3C-SiC in F-43m, In on C's site, charge +1, 2 unpaired electrons, no free-carrier scattering by r2SCAN + T-matrix and Boltzmann transport (remark: this method missed its lab check on dopants that give free carriers; the defect's scattering is probably a little low; leaves out scattering by the defect's spin or reorientation; may not be converged in the phonon mesh; rough, as its electronic state depends on the k-points) -> threshold defect concentration (10% decrease in lattice thermal conductivity κ_lat, 300 K) 1.3e+18 per cm³, threshold defect concentration (50% decrease in lattice thermal conductivity κ_lat, 300 K) 2.4e+19 per cm³